DFT results

Within PET-OMat-S (machine-learned potential), Ti6BSn2 (space group P-62m) is found to have a c44 of 82.62 GPa. TiCo6Pb3Si3 (space group P3m1) was studied in PET-OMat-S (machine-learned potential), where its c44 equals 35.42 GPa, its Poisson's ratio (Hill) equals 0.377, its polycrystalline P-wave velocity equals 4.478 km/s, its vt (polycrystal) equals 1.988 km/s and its elastic Debye temperature θD equals 272.4 K. Within PBE+D3(BJ), trigonal InNaBr4 (space group P3m1) is found to have a c44 of 10.21 GPa. Within SevenNet-l3i5 (machine-learned potential), trigonal CrNbC (space group P3m1) is found to have a c44 of 40.01 GPa, a Poisson's ratio (Hill) of 0.388, a polycrystalline P-wave velocity of 6.282 km/s, a vt (polycrystal) of 2.683 km/s and an elastic Debye temperature θD of 391.3 K. Within SevenNet-0+D3(BJ) (machine-learned potential), Ga4TeSe2S (space group P3m1) (P3m1 order with 25% unlike pairs) is found to have a c44 of 8.16 GPa, a maximum zone-centre phonon frequency ω_max of the modelled cell of 284.8 1/cm and an energy per atom referenced to the P3m1-ordered phase with 0% unlike pairs of 2.583 meV atom⁻¹. trigonal AlGa2P3 (space group P3m1) (fixed Ga2AlAs3 cell) was studied in PET-OMAD-S+D3(BJ) (machine-learned potential), where its c44 equals 37.47 GPa. Within SevenNet-0 (machine-learned potential), tetragonal SnInLa4Si4 (space group P4/m) is found to have a c44 of 33.29 GPa. Within PBE+D3, trigonal In2PSb (space group P3m1) (remark: doubtful) is found to have a c44 of 18.31 GPa, a Poisson's ratio (Hill) of 0.305, an estimated Vickers hardness (empirical correlation) of 3.215 GPa, a polycrystalline P-wave velocity of 3.845 km/s, a vt (polycrystal) of 2.037 km/s and an elastic Debye temperature θD of 215.9 K. Within MACE-MPA-0+D3(BJ) (machine-learned potential), rhombohedral Al5As3Sb2 (space group R3m) is found to have a c44 of 26.26 GPa. Within PBE, trigonal Cd3ZnHg2SSe5 (space group P3m1) (remark: doubtful) is found to have a c44 of 13.21 GPa, a Poisson's ratio (Hill) of 0.367, a polycrystalline P-wave velocity of 3.254 km/s, a vt (polycrystal) of 1.492 km/s and an elastic Debye temperature θD of 164.0 K. wurtzite GaAs was studied in PET-MAD-S 1.6 (machine-learned potential), where its c44 equals 32.99 GPa, its Poisson's ratio (Hill) equals 0.238, its estimated Vickers hardness (empirical correlation) equals 6.080 GPa, its polycrystalline P-wave velocity equals 4.718 km/s, its vt (polycrystal) equals 2.767 km/s and its elastic Debye temperature θD equals 321.9 K. When GaAs (F-43m) is measured, the Knoop hardness is 750 kgf/mm² (50 g load) and the transverse speed of sound is 3.35 km/s (single crystal, 300 K, piezoelectrically active shear mode). When GaAs (cubic, F-43m) is measured, the longitudinal speed of sound is 5.2 km/s and the Debye temperature is 344 K. When GaAs (sphalerite, F-43m) is measured, the Poisson's ratio is 0.29. L12 Pt3Sn (space group Pm-3m) was studied in PBEsol, where its c44 equals 80.65 GPa, its Poisson's ratio (Hill) equals 0.363, its polycrystalline P-wave velocity equals 4.233 km/s, its vt (polycrystal) equals 1.963 km/s and its elastic Debye temperature θD equals 261.1 K. tetragonal Co6WTa (space group P4/mmm) was studied in PET-OMat-S (machine-learned potential), where its c44 equals 169.2 GPa, its Poisson's ratio (Hill) equals 0.267, its polycrystalline P-wave velocity equals 5.665 km/s, its vt (polycrystal) equals 3.194 km/s and its elastic Debye temperature θD equals 464.5 K. Within Stillinger-Weber (force field), Hg4SSeTe2 (space group R3m) is found to have a c44 of 15.23 GPa, a Poisson's ratio (Hill) of 0.350, a polycrystalline P-wave velocity of 2.945 km/s, a vt (polycrystal) of 1.415 km/s and an elastic Debye temperature θD of 152.6 K. tetragonal Ge4Sn (space group I-4m2) was studied in PET-MAD-S 1.6 (machine-learned potential), where its c44 equals 39.42 GPa, its Poisson's ratio (Hill) equals 0.261, its estimated Vickers hardness (empirical correlation) equals 4.734 GPa, its polycrystalline P-wave velocity equals 4.253 km/s, its vt (polycrystal) equals 2.420 km/s and its elastic Debye temperature θD equals 272.5 K. Within PET-MAD-S 1.6 (machine-learned potential), rhombohedral In5Sb4As (space group R3m) is found to have a c44 of 19.09 GPa. Within MACE-MPA-0 (machine-learned potential), trigonal Al3AsSb2 (space group P3m1) is found to have a c44 of 23.40 GPa. tetragonal MoWSe6 (space group P4/mmm) was studied in PET-OMAD-S (machine-learned potential), where its c44 equals 10.66 GPa. Within PET-OMat-S (machine-learned potential), tetragonal Ni6NbTa (space group P4/mmm) is found to have a c44 of 62.16 GPa. rhombohedral MoHfNa2O6 (space group R3) was studied in PET-OMAD-S (machine-learned potential), where its c44 equals 50.55 GPa, its Poisson's ratio (Hill) equals 0.286, its polycrystalline P-wave velocity equals 5.966 km/s, its vt (polycrystal) equals 3.265 km/s and its elastic Debye temperature θD equals 474.2 K. Ba2FeTaO6 (space group P4/mmm) was studied in MACE-MPA-0 (machine-learned potential) (remark: not the ground state), where its c44 equals 84.40 GPa, its Poisson's ratio (Hill) equals 0.260, its polycrystalline P-wave velocity equals 5.869 km/s, its vt (polycrystal) equals 3.344 km/s and its elastic Debye temperature θD equals 459.7 K. hexagonal Ga2InAs3 (space group P6_3mc) (fixed InGa2Sb3 cell) was studied in PBE, where its c44 equals 20.35 GPa, its Poisson's ratio (Hill) equals 0.003, its polycrystalline P-wave velocity equals 3.242 km/s, its vt (polycrystal) equals 2.289 km/s and its elastic Debye temperature θD equals 232.4 K. Within MACE-MPA-0 (machine-learned potential), HfZr2TaN4 (space group P4mm) is found to have a c44 of 76.70 GPa. trigonal CuCo2W (space group P3m1) was studied in MACE-MPA-0 (machine-learned potential), where its c44 equals 56.17 GPa, its Poisson's ratio (Hill) equals 0.347, its polycrystalline P-wave velocity equals 4.721 km/s, its vt (polycrystal) equals 2.285 km/s and its elastic Debye temperature θD equals 327.7 K. Ga3AlSb2As2 (space group P-4m2) was studied in SevenNet-l3i5 (machine-learned potential), where its c44 equals 28.54 GPa. trigonal Ta5TiC6 (space group P-3m1) was studied in PET-OMAD-S (machine-learned potential), where its c44 equals 207.2 GPa. Within SevenNet-l3i5 (machine-learned potential), Hf3W3Al2C4 (space group P3m1) is found to have a c44 of 46.22 GPa, a Poisson's ratio (Hill) of 0.381, a polycrystalline P-wave velocity of 4.397 km/s, a vt (polycrystal) of 1.927 km/s and an elastic Debye temperature θD of 268.7 K. Within PET-MAD-S 1.6 (machine-learned potential), tetragonal CdMgAg4La2 (space group P4/mmm) is found to have a c44 of 2.23 GPa, a Poisson's ratio (Hill) of 0.469, a polycrystalline P-wave velocity of 2.910 km/s, a vt (polycrystal) of 0.702 km/s and an elastic Debye temperature θD of 83.56 K. Within SevenNet-l3i5 (machine-learned potential), rhombohedral AlGaIn2Se6 (space group R3) is found to have a c44 of 6.67 GPa, a Poisson's ratio (Hill) of 0.405, a polycrystalline P-wave velocity of 3.727 km/s, a vt (polycrystal) of 1.491 km/s and an elastic Debye temperature θD of 173.8 K. rhombohedral ZnGeN2 (space group R3m) was studied in SevenNet-l3i5 (machine-learned potential), where its c44 equals 66.72 GPa. trigonal CaMg2AsBi (space group P3m1) was studied in PET-OMat-S+D3(BJ) (machine-learned potential), where its c44 equals 33.69 GPa. Within MACE-MPA-0 (machine-learned potential), rhombohedral SnCdZn3SiO8 (space group R3m) is found to have a c44 of 26.47 GPa, a Poisson's ratio (Hill) of 0.422, a polycrystalline P-wave velocity of 5.577 km/s, a vt (polycrystal) of 2.048 km/s and an elastic Debye temperature θD of 304.9 K.